First-principles data

Task: estimate the DFT-PBE result for a neutral N interstitial in Pt8Ge3Si5 (Pm) (32-atom cell, from the pure elements).
Answer: E_form 2.09 eV